DFT results

Q: What does SCAN give for rhombohedral Ba1 Ga2 Ge1 O6 in R-3?
A: The calculated E_gap is 3.97 eV.

Task: estimate the DFT (PBEsol) result for monoclinic Fe1 La2 Ni1 Ru2 in C2/m.
Answer: calculated E_gap 0.00 eV

Task: estimate the PBE0 result for monoclinic Pb7 S6 Se2 Sn1 in P2/m (biaxially strained by +3% in the (100) plane, cell otherwise fixed) (remark: doubtful: the k-points may have missed a band edge, or a crossing of bands).
Answer: calculated E_gap 1.35 eV

Q: What does r2SCAN meta-GGA give for orthorhombic Au1 Ba2 In4 Li1 in Amm2?
A: The calculated E_gap is 0.00 eV.